First-principles data

Q: What does r2SCAN meta-GGA give for Ruddlesden-Popper Ba2SnO4 (100) (Ba2SnO4 termination above Ba2SnO4)?
A: The outer atoms move out from slab middle (Ba) is -0.11 Å and the outer atoms move out from slab middle (Sn) is -0.10 Å.

Task: estimate the r2SCAN meta-GGA result for scheelite ThGeO4 (101) (O termination above Ge).
Answer: outer atoms move out from slab middle (O) 0.04 Å